ωB97X-D3(BJ) run on the transition state of the gas-phase protolysis TaH2Cp2I + HI → TaHCp2I2 + H2, singlet path finished: H-H distance (forming bond) = 0.78 Å, H-H Mayer bond order (forming bond) = 0.84
ωB97X-D3(BJ) run on IrH3F3 + H2 → IrH4F2 + HF (gas-phase protonolysis) finished: H-H distance (reacting bond in the second reactant) = 0.76 Å, H-H Mayer bond order (reacting bond in the second reactant) = 1.00